Within r2SCAN meta-GGA, Li interstitial in a-Ru37Ta37N26 (atom relaxed after insertion at the largest voids, unweighted mean over sites) (remark: a learned potential made the glass) is found to have a Bader effective charge of Li at the easiest hop's saddle, positive for electron loss of 0.83 e, a volume enclosed by the zero-flux surfaces around Li at the lowest-barrier hop's saddle point of 2.6 Å^3, an atomic magnetic moment of Li at the saddle of the minimum-barrier hop of 0 μ_B and a Li nearest-neighbor distance in the transition state of the easiest hop of 1.83 Å. Vacancy-mediated Li diffusion in Al1 Ir1 in Pm-3m (occupying the Ir lattice site, associated with a missing Ir atom) was studied in r2SCAN meta-GGA, where its QTAIM (Bader) net atomic charge of Li at the saddle point equals 0.81 e, its transition-state lithium magnetic moment equals 0 μ_B, its saddle-point relaxation volume equals 0.1 Å^3, its closest Li-Al contact in the saddle-point configuration equals 2.29 Å and its closest Li-Ir contact in the saddle-point configuration equals 2.78 Å.